Simulation summary

Task: estimate the r2SCAN result for the 193Ir Mössbauer spectrum of La2Ir4GaSb3 in P-4m2.
Answer: ⟨δ⟩ relative to Ir metal -0.56 mm/s

Task: estimate the r2SCAN+rVV10 result for Cs3Mg2GeBr9 in P-3m1.
Answer: CBM effective mass 0.35 m_e

Task: estimate the r2SCAN result for LaRhSn in #62.
Answer: Bader partial charge averaged over La sites 1.36 e, Bader partial charge averaged over Rh sites -1.21 e and Bader partial charge averaged over Sn sites -0.15 e

Q: What does r2SCAN+rVV10 shifted to the HSE06 gap give for Pb2HgO2Cl2 in #12?
A: The direct absorption edge (α = 1 μm⁻¹) is 3.52 eV, the calculated absorption edge offset above Eg is 0.33 eV, the direct absorption edge (α = 10 μm⁻¹) is 4.10 eV, the direct optical absorption coefficient α at λ = 589 nm is 0.00 per μm and the photovoltaic efficiency limit of a 0.5 μm film from direct optical transitions is 1.3 %.